First-principles data

When In4Sb2STe8 in C2/m is calculated with r2SCAN+rVV10 (remark: doubtful), the DOS within ~0.4 eV of E_F is 0.118 states/eV per atom.

We ran LDA on rhombohedral LaAlO3 in R-3c (+1% biaxial strain in the (11-20) plane) and found that its lattice constant a is 5.339 Å, its lattice constant c is 13.08 Å, its density ρ is 6.661 g cm⁻³, its average distance from each atom to its closest neighbor is 2.009 Å, its shortest Al–neighbor distance in the first coordination shell is 1.887 Å and its distance from Al to its farthest first-shell neighbor is 1.894 Å. Measurements on unstrained LaAlO3 (perovskite, R-3c) find a = 3.791 Å (298 K, pseudo-cubic). Measurements on unstrained LaAlO3 (rhombohedral perovskite, R-3c) find a density of 6.51 g/cm³.

We ran SevenNet-l3i5 (machine-learned potential) on LaTiY2O6 in P3m1 and found that its elastic constant C11 is 125.2 GPa, its elastic constant C12 is 215.9 GPa, its elastic constant C13 is 108.6 GPa, its elastic constant C33 is 149.8 GPa and its elastic constant C44 is 63.09 GPa.

When ordered Sn₀.₂Si₀.₈ in R3m (ε_biax = +2.4% in the (0001) plane, all other strains zero) is calculated with PBEsol, the average distance from each atom to its closest neighbor is 2.420 Å, the shortest Sn–neighbor distance in the first coordination shell is 2.549 Å and the distance from Sn to its farthest first-shell neighbor is 2.617 Å.

When SiGe3 in P63mc is calculated with RPBE, the calculated lowest direct bandgap is 0.355 eV.

We ran MACE-MPA-0 (machine-learned potential) on SnZnO2 in R3m and found that its V/N is 16.6 Å³/atom.

When B4N3P in R-3m (+3% shear strain between [1-100] and [11-20]) is calculated with GFN1-xTB (tight binding), the conduction-band effective mass is 1.03 m_0.

We ran PBE on ordered Hg₀.₂₅Zn₀.₇₅Te in P3m1 and found that its calculated lowest direct bandgap is 0.420 eV.

We ran PBE on ordered Sn₀.₂₅Si₀.₇₅C in P3m1 and found that its elastic constant C33 is 457.7 GPa and its elastic constant C44 is 119.2 GPa.

We ran PBE on SiO₂ in C2 ((001) biaxial strain, ε = -0.75%) and found that its lattice constant a is 7.606 Å, its cell parameter along the b axis is 11.98 Å, its lattice constant c is 4.977 Å, its density ρ is 1.917 g cm⁻³, its average distance from each atom to its closest neighbor is 1.625 Å and its shortest Si–neighbor distance in the first coordination shell is 1.613 Å. When unstrained SiO2 (phase not stated) is measured, the density is 2.65 g/cm³ (crystalline).

When MnFeCo₆ in P4/mmm (pressurized to 6 GPa) is calculated with MEAM (force field), the V/N is 10.9 Å³/atom.

When NiFe₂ in P-3m1 is calculated with RPBE, the magnetization M is 1.92 Bohr magnetons per atom.

When PdAuSn₈ in C222 is calculated with WC (remark: doubtful), the DOS within ~0.2 eV of E_F is 0.435 states/eV per atom.

When ordered Ga₀.₂₅Al₀.₇₅Sb in Pmm2 (pressurized to 2 GPa) is calculated with LDA (remark: doubtful), the DOS within ~0.2 eV of E_F is 0.548 states/eV per atom.

We ran PBE on Al₄AsPTe₃ in P-6m2 and found that its density ρ is 4.117 g cm⁻³, its average distance from each atom to its closest neighbor is 2.625 Å, its lattice constant a is 8.348 Å, its lattice constant c is 3.987 Å and its mean distance between the tellurium site and the 4 closest atoms is 2.723 Å.

We ran LDA on YScO3 in R-3c and found that its relative total energy (R-3 phase taken as zero) is 48.59 meV/atom.

When ScBN₂ in P3m1 is calculated with PBE0, the calculated lowest direct bandgap is 3.881 eV.

When GeSiO4 in C2 is calculated with r²SCAN (remark: doubtful: it includes the strain energy of another functional's geometry), the formation energy from the elements is -2.37 eV per atom.

We ran PBEsol on TiGe in P63/mmc and found that its density ρ is 4.798 g cm⁻³, its average distance from each atom to its closest neighbor is 2.501 Å, its lattice constant a is 4.388 Å, its lattice constant c is 5.002 Å and its mean distance between the titanium site and the 4 closest atoms is 2.517 Å. In experiments on TiGe (orthorhombic, Pmm2), the density is 5.86 g/cm³.

We ran PBEsol on SiGe₂N₄ in P2₁/m (+4.5% shear deformation between [001] and [010]) and found that its average distance from each atom to its closest neighbor is 1.783 Å, its shortest N–neighbor distance in the first coordination shell is 1.736 Å and its distance from N to its farthest first-shell neighbor is 1.866 Å.

We ran PBE on ordered PtGe₀.₂₅Si₀.₇₅ in R3m and found that its formation energy from the elements is -0.48 eV per atom.

We ran PBE on ordered ZnS₀.₅Se₀.₅ in R-3m and found that its V/N is 17.9 Å³/atom.

When zinc-blende ZnS (ε_biax = +3% in the (001) plane, all other strains zero) is calculated with GLLB-SC, the calculated lowest direct bandgap is 3.325 eV. In the lab, unstrained ZnS (sphalerite, F-43m) shows a band gap of 3.6 eV (at Γ).

When spinel MgRh₂O₄ in Fd-3m is calculated with HSE06, the calculated lowest direct bandgap is 3.149 eV.

When In₂AlP₂As in P3m1 (pressurized to 1.5 GPa) is calculated with HSE06@PBE, the calculated energy gap is 1.45 eV.

We ran PBEsol on BaLiTeF in P4/nmm ((110) biaxial strain, ε = -2.4%) and found that its energy difference ΔE with respect to the unstrained lattice is 5.883 meV/atom and its mean in-plane normal stress in the tension-positive convention is -1.669 GPa.

When Sr2CeWS6 in P4/mmm is calculated with r²SCAN (remark: doubtful), the magnetization M is 0.01 Bohr magnetons per atom.

We ran PBEsol on WNb in Cmmm (using the WMo cell parameters) and found that its DOS within ~0.2 eV of E_F is 0.562 states/eV per atom and its Fermi velocity averaged over the Fermi surface is 8.227 10⁵ m/s.

When ordered W₀.₅Mo₀.₅Te₂ in P-6m2 ((0001) biaxial strain, ε = -1.5%) is calculated with rev-vdW-DF2, the energy difference ΔE with respect to the unstrained lattice is 5.866 meV/atom and the mean in-plane normal stress in the tension-positive convention is -2.369 GPa.

We ran PBEsol on SnGeSeTe in Amm2 and found that its distance from Se to its farthest first-shell neighbor is 3.167 Å.

When In₂AlAs₃ in P3m1 is calculated with PBEsol, the V/N is 26.3 Å³/atom.

We ran PBE on NaLaBiI in P4/mmm and found that its V/N is 36.2 Å³/atom.